Calculated properties

## Ge diffusion step via Si⁰–Si³⁺–O at the SiO2/Si(110) interface (model D, entry 12, d(Si–Si) = 2.36 Å, ∠Si–O–Si = 127°)
hybrid DFT (HSE06) results
energy of formation relative to the atom in the silicon crystal: 2.16 eV
energy difference for the hop (final minus initial): 3.84 eV
migration barrier: 3.93 eV

## boron moving along Si³⁺–O–Si³⁺ bridge no. 21 (bond angle 139°) at the interface between (110) silicon and SiO2 (model E, charge state q = +1)
r2SCAN (VASP, on a learned potential's structure) results
defect formation energy E_form (atom referenced to its energy in c-Si, reference host in the same charge state): 1.74 eV
energy difference for the hop (final minus initial): -0.152 eV

## C hopping along Si⁰-Ge(for Si³⁺)-NH(for O) at a Si(110)/SiO2 interface, model D (entry 28: Si-Si 2.34 Å, Si-O-Si 139°)
HSE06 (CP2K, on relaxed structures) results
energy of formation relative to the atom in the silicon crystal: 1.53 eV
energy difference for the hop (final minus initial): 1.72 eV

## Cu Σ19(116) GB with C_i at site 2, C_Cu at the loose site and V_Cu at the tight site
PET-MAD (a learned potential, grain ang: 16, relaxed ang: 12) results
average segregation energy per defect: -1.15 eV
grain boundary energy per unit area: -0.138 J/m²
excess volume Vex: 0.555 Å